Computed values

We ran r2SCAN+rVV10 on F adsorbed on clean W(100), coverage 1.3 nm⁻² (0.80 nm² cell) (remark: from a provisional projection; r2SCAN+rVV10's magnetism here may be an artefact) and found that its ICOHP_avg,before of retained W–W back bonds for surface W that ends up bonded to 1 added F is -2.53 eV and its mean ICOHP of the intact W–W back bonds after modification, for surface W bonded to 1 added F is -2.34 eV.